Calculated properties

| Crystal | Space group | Case | Theory | Remark | Result |
|---|---|---|---|---|---|
| spinel GeCu2O4 | - | manganese on the copper site, on 1 of 8 sublattice sites | optPBE-vdW | not the ground state | cell spin magnetic moment 10 Bohr magnetons; highest spin magnetic moment among all atomic sites 3.575 Bohr magnetons |
| t-hafnium oxide | - | chromium on the hafnium site, on 1 of 8 sublattice sites | DFT-PBEsol | - | cell spin magnetic moment 2 Bohr magnetons; highest spin magnetic moment among all atomic sites 1.653 Bohr magnetons |
| orthorhombic magnesium yttrium gallium sulfide MgYGaS4 | Imma | neutral antisite magnesium on the gallium sublattice, simulation box of 28 atoms | DFT-PBEsol | doubtful | cell spin magnetic moment 0.008 Bohr magnetons; highest spin magnetic moment among all atomic sites 0.001 Bohr magnetons |
| cubic indium phosphide | F-43m | neutral phosphorus vacancy, simulation box of 32 atoms | r2SCAN+D3(BJ) | doubtful | cell spin magnetic moment 0.294 Bohr magnetons; highest spin magnetic moment among all atomic sites 0.013 Bohr magnetons |
| InAl6Sb7 | R3m | neutral Sb vacancy (site 1 of 7), 42-atom cell | r2SCAN+D3(BJ)-ATM | doubtful | cell spin magnetic moment 0.333 Bohr magnetons; highest spin magnetic moment among all atomic sites 0.054 Bohr magnetons |
| orthorhombic Al1 As4 B1 In2 | Amm2 | silicon on the boron site, on 1 of 4 sublattice sites | DFT-PBEsol | doubtful | cell spin magnetic moment 0.176 Bohr magnetons; highest spin magnetic moment among all atomic sites 0.020 Bohr magnetons |
| orthorhombic strontium stannate | Pnma | iron on the tin site, on 1 of 8 sublattice sites | DFT-PBEsol | - | cell spin magnetic moment 4 Bohr magnetons; highest spin magnetic moment among all atomic sites 3.048 Bohr magnetons |
| SrCu2O2 | I41/amd | Rb substituting for Sr, 1 in 6 | DFT-PBEsol | - | cell spin magnetic moment 1 Bohr magnetons; highest spin magnetic moment among all atomic sites 0.102 Bohr magnetons |
| KAgRuF6 | P312 | neutral He interstitial, 27-atom cell | mBEEF | - | cell spin magnetic moment 6 Bohr magnetons |
| tetragonal yttrium bismuth vanadium oxide YBiV2O8 | I-4m2 | hydrogen on the oxygen site (site 2 of 2), 12.5% H doping | PBEsol+U | - | cell spin magnetic moment 1 Bohr magnetons; highest spin magnetic moment among all atomic sites 0.948 Bohr magnetons |
| α-cesium antimony chloride | P-3m1 | germanium on the antimony site, on 1 of 4 sublattice sites | DD-r2SCANH | doubtful | cell spin magnetic moment 0.500 Bohr magnetons; highest spin magnetic moment among all atomic sites 0.162 Bohr magnetons |
| wolframite-type nickel molybdate | - | beryllium on the nickel site, on 1 of 4 sublattice sites | DFT-PBEsol | not the ground state | cell spin magnetic moment 6 Bohr magnetons; highest spin magnetic moment among all atomic sites 1.497 Bohr magnetons |
| cubic cesium cobalt hydride Cs3CoH6 | Fm-3m | neutral cesium vacancy (6-fold site), simulation box of 30 atoms | SCAN | - | cell spin magnetic moment 1 Bohr magnetons; highest spin magnetic moment among all atomic sites 0.730 Bohr magnetons |
| tetragonal Cr2MnPd9 intermetallic | P4/mmm | copper on the palladium site (site 3 of 4), on 1 of 36 sublattice sites | DFT-PBEsol | doubtful | cell spin magnetic moment 37.38 Bohr magnetons |
| rhombohedral CaSnO3 (calcium stannate) | R-3 | rhenium on the tin site, on 1 of 8 sublattice sites | DFT (LDA) | - | cell spin magnetic moment 3.003 Bohr magnetons; highest spin magnetic moment among all atomic sites 2.216 Bohr magnetons |
| monoclinic tantalum niobium oxide Ta3NbO10 | Cm | nitrogen on the oxygen site (site 8 of 8), 10% N doping | TASK | - | cell spin magnetic moment 1 Bohr magnetons; highest spin magnetic moment among all atomic sites 0.603 Bohr magnetons |
| rhombohedral B2 K1 O6 Sb1 | R-3 | neutral lithium in an interstitial position, simulation box of 40 atoms | BEEF-vdW | - | cell spin magnetic moment 1 Bohr magnetons; highest spin magnetic moment among all atomic sites 0.261 Bohr magnetons |
| tetragonal Cu2 Mn1 S4 Sb1 | I-42m | neutral manganese vacancy, simulation box of 32 atoms | DFT-HSE06 | - | cell spin magnetic moment 13.02 Bohr magnetons; highest spin magnetic moment among all atomic sites 4.429 Bohr magnetons |
| Cs2KCuF6 double perovskite | - | oxygen on the fluorine site, on 1 of 24 sublattice sites | N12 | - | cell spin magnetic moment 9 Bohr magnetons; highest spin magnetic moment among all atomic sites 1.038 Bohr magnetons |
| NaBaBO3 | C2/m | neutral Ba vacancy, 48-atom cell | PBEsol+D3(BJ) | - | cell spin magnetic moment 1.999 Bohr magnetons; highest spin magnetic moment among all atomic sites 0.155 Bohr magnetons |
| tetragonal Ga2 S2 Te1 | I41md | tungsten on the gallium site, on 1 of 16 sublattice sites | DFT-HSE06 | doubtful: a missing or small moment may come from starting with too little spin, or none | cell spin magnetic moment 1 Bohr magnetons; highest spin magnetic moment among all atomic sites 0.646 Bohr magnetons |
| tetragonal WPt6Ni intermetallic | P4/mmm | neutral nickel vacancy, simulation box of 32 atoms | DFT-HSE06 | doubtful | cell spin magnetic moment 4.731 Bohr magnetons |
| monoclinic yttrium scandium indium nitride YSc3In2N6 | C2 | mercury on the indium site (site 1 of 2), 16.7% Hg doping | DFT-r2SCAN | doubtful | cell spin magnetic moment 0.333 Bohr magnetons; highest spin magnetic moment among all atomic sites 0.078 Bohr magnetons |
| Hf4 S7 Se1 | - | neutral sulfur vacancy (site 2 of 7) in a sheet, simulation box of 36 atoms | DFT-r2SCAN | doubtful | cell spin magnetic moment 0.491 Bohr magnetons; highest spin magnetic moment among all atomic sites 0.062 Bohr magnetons |